First-principles data

Q: What does r²SCAN+rVV10, averaged at 300 K give for tetragonal Ba2OTe (No. 129)?
A: The mean hole effective mass m_h* is 0.98 m0.

Q: What does r²SCAN+D4, averaged at 300 K give for Ga4P3SCl (Pnma)?
A: The mean hole effective mass m_h* is 0.33 m0.

Task: estimate the r²SCAN+D4, averaged at 300 K result for tetragonal Zn2SeCl2 (No. 119).
Answer: mean hole effective mass m_h* 0.75 m0

Q: What does r²SCAN, averaged at 300 K give for lithium niobate-type zinc metagermanate?
A: The mean hole effective mass m_h* is 2.98 m0.

Task: estimate the a calculation of effective masses (r²SCAN on HSE06+D3's structure, without spin-orbit coupling) result for trigonal Cu3Ge4Te2I7 (No. 156).
Answer: mean hole effective mass m_h* 0.89 m0, conduction-band density of states effective mass 1.19 m0, m*_e along the lightest axis 0.46 m0, vertical energy gap from the conduction band edge to the next band up 0.00 eV, valence-band DOS effective mass 1.38 m0 and smallest principal effective mass of holes 0.59 m0

Task: estimate the r²SCAN, averaged at 300 K result for Pb2HgBr6 (P-1).
Answer: mean hole effective mass m_h* 1.39 m0

Task: estimate the r²SCAN+rVV10, averaged at 300 K result for CsSnBr2Cl (Pmc21).
Answer: mean hole effective mass m_h* 0.15 m0

Task: estimate the a calculation of effective masses (r²SCAN on HSE06's structure, without spin-orbit coupling) result for orthorhombic SrAgAsO4 (No. 63).
Answer: mean hole effective mass m_h* 1.74 m0, conduction-band density of states effective mass 0.39 m0, m*_e along the lightest axis 0.30 m0, maximum directional electron effective mass 0.49 m0, vertical energy gap from the conduction band edge to the next band up 2.54 eV and valence-band DOS effective mass 4.06 m0

Task: estimate the r²SCAN+rVV10, averaged at 300 K result for orthorhombic CrPS (No. 31).
Answer: mean hole effective mass m_h* 0.56 m0

Task: estimate the r²SCAN, averaged at 300 K result for tetragonal lead bismuth niobate.
Answer: mean hole effective mass m_h* 0.88 m0

Q: What does r²SCAN, averaged at 300 K give for orthorhombic Sr2YH7 (No. 71)?
A: The mean hole effective mass m_h* is 0.30 m0.

Task: estimate the r²SCAN+D4, averaged at 300 K result for rhombohedral Lu2CBr2 (No. 166).
Answer: mean hole effective mass m_h* 1.64 m0

Q: What does r²SCAN+D4, averaged at 300 K give for WSe4 (Cm)?
A: The mean hole effective mass m_h* is 1.62 m0.

Q: What does r²SCAN+rVV10, averaged at 300 K give for NaSnSb (P63mc)?
A: The mean hole effective mass m_h* is 0.38 m0.

Q: What does r²SCAN+rVV10, averaged at 300 K give for rhombohedral TlYTe2 (No. 166)?
A: The mean hole effective mass m_h* is 0.22 m0.

Q: What does r²SCAN+D4, averaged at 300 K give for Y2GeI2 (R-3m)?
A: The mean hole effective mass m_h* is 0.97 m0.

Task: estimate the a calculation of effective masses (r²SCAN on HSE06's structure, without spin-orbit coupling) result for cubic Ra2BiSbO6 (No. 225).
Answer: mean hole effective mass m_h* 0.70 m0, conduction-band density of states effective mass 0.84 m0, m*_e along the lightest axis 0.34 m0, maximum directional electron effective mass 0.34 m0, vertical energy gap from the conduction band edge to the next band up 3.07 eV and valence-band DOS effective mass 2.77 m0

Task: estimate the a calculation of effective masses (r²SCAN on HSE06's structure, without spin-orbit coupling) result for rhombohedral NaAcS2 (No. 166).
Answer: mean hole effective mass m_h* 1.77 m0, conduction-band density of states effective mass 1.44 m0, m*_e along the lightest axis 0.60 m0, maximum directional electron effective mass 0.63 m0, vertical energy gap from the conduction band edge to the next band up 2.42 eV and valence-band DOS effective mass 7.80 m0

Q: What does r²SCAN+D4, averaged at 300 K give for hexagonal NbHS2 (No. 194)?
A: The mean hole effective mass m_h* is 0.90 m0.

Task: estimate the r²SCAN+rVV10, averaged at 300 K result for monoclinic CsAg3Se2 (No. 12).
Answer: mean hole effective mass m_h* 0.68 m0

Task: estimate the a calculation of effective masses (r²SCAN on HSE06's structure, without spin-orbit coupling) result for hexagonal YAuO2 (No. 194).
Answer: mean hole effective mass m_h* 1.23 m0, conduction-band density of states effective mass 1.12 m0, m*_e along the lightest axis 0.39 m0, maximum directional electron effective mass 0.87 m0, vertical energy gap from the conduction band edge to the next band up 0.64 eV and valence-band DOS effective mass 9.48 m0

Task: estimate the r²SCAN+rVV10, averaged at 300 K result for orthorhombic Rb2Sn2O3 (No. 59).
Answer: mean hole effective mass m_h* 0.29 m0

Q: What does PBE, averaged at 300 K give for orthorhombic Cs2GeI4 (No. 63)?
A: The mean hole effective mass m_h* is 0.43 m0.

Task: estimate the r²SCAN, averaged at 300 K result for monoclinic Ga2NbSbO8 (No. 3).
Answer: mean hole effective mass m_h* 5.45 m0

Task: estimate the r²SCAN+rVV10, averaged at 300 K result for rhombohedral GaSiS (No. 166).
Answer: mean hole effective mass m_h* 0.44 m0

Task: estimate the r²SCAN, averaged at 300 K result for orthorhombic Ba4Sb2O (No. 63).
Answer: mean hole effective mass m_h* 0.40 m0

Task: estimate the r²SCAN, averaged at 300 K result for rhombohedral cadmium cyanamide (CdCN2) (No. 166).
Answer: mean hole effective mass m_h* 0.85 m0

Q: What does a calculation of effective masses (r²SCAN on HSE06's structure, without spin-orbit coupling) give for LN-type zinc metastannate?
A: The mean hole effective mass m_h* is 3.38 m0, the conduction-band density of states effective mass is 0.23 m0, the m*_e along the lightest axis is 0.23 m0, the maximum directional electron effective mass is 0.23 m0, the vertical energy gap from the conduction band edge to the next band up is 4.55 eV and the valence-band DOS effective mass is 7.35 m0.

Q: What does r²SCAN, averaged at 300 K give for α-PbO2-type stannic oxide (No. 60)?
A: The mean hole effective mass m_h* is 4.25 m0.

Q: What does r²SCAN+rVV10, averaged at 300 K give for rhombohedral NaYSe2 (No. 166)?
A: The mean hole effective mass m_h* is 0.82 m0.

Q: What does r²SCAN, averaged at 300 K give for monoclinic CaGeI4 (No. 11)?
A: The mean hole effective mass m_h* is 2.96 m0.

Q: What does a calculation of effective masses (r²SCAN on HSE06's structure, without spin-orbit coupling) give for tetragonal KBeSb (No. 129)?
A: The mean hole effective mass m_h* is 0.33 m0, the conduction-band density of states effective mass is 0.60 m0, the m*_e along the lightest axis is 0.23 m0, the maximum directional electron effective mass is 5.80 m0, the vertical energy gap from the conduction band edge to the next band up is 1.15 eV and the valence-band DOS effective mass is 1.88 m0.